−3.0% biaxially strained clean GaN(10$\bar{1}$0), neutral Si atom on Ga's site, 1.24 nm² supercell | r²SCAN+rVV10 (remark: includes a rearrangement of the surface; the reference has a trapped carrier, so it depends on that one's depth) | Bader charge of the Si atom (in the sixth atomic layer) 3.16 e
amorphous SiO$_{2}$ with 1.4 free OH per nm², top Si atom (originally bonded to 4 O) carrying 3 Me2amd (the surface has 3 H on its O atoms; Me2amd = N,N'-dimethylacetamidinate), 1.45 nm² supercell | r²SCAN+rVV10 (remark: another bridge of the slab opens too; one patch of a glass that a learned potential made; the site is in a strained three-membered ring; the surface is metastable, as it has a lower form) | atoms-in-molecules (AIM) Bader charge of Si 3.27 e | combined Bader charge of the ligands -2.32 e | outward relaxation of the Si atom 1.73 Å | shortest silicon–surface bond length 1.72 Å | CN of Si to the surface (remaining bonds, excluding ligands) 2
α-Ga2O3 (R-3c), Si on Ga's site | DFT (r2SCAN) | net atomic charge of Si from Bader analysis, defect charge state +1 3.30 e
ZB indium phosphide, silicon dopant on an indium site (Si$_{In}$) | r²SCAN+rVV10 | net atomic charge of Si from Bader analysis, defect charge state +1 1.92 e